Within r²SCAN, bcc Mo Σ5 (310)[001] symmetrical tilt grain boundary with W impurity (one Mo atom replaced by solute per 0.78 nm² of GB, 1.2 Å from the boundary plane) (remark: this method missed its lab check) is found to have a dopant or impurity segregation energy, bulk Mo substitutional site as zero (negative if trapped) of 0.13 eV.